First-principles data

With r2SCAN+rVV10, we obtain for a Si DB backed by three N atoms near the interface of Si3N4 with the polar faces of GaN (5.1 Å into the amorphous Si3N4 from interface 2, the N face, (000-1), of GaN against Si3N4, total charge 0, reaction: among the atoms of Si-H + NH3, a step that breaks Si-H, Si-H and N-H and forms Si-H, Si-H and H-N) (remark: one path at one site in one model; a more direct path may be much lower; not checked against measurements) an energy of the transition state relative to the neutral passivated site alone and NH3 in the gas of 2.11 eV.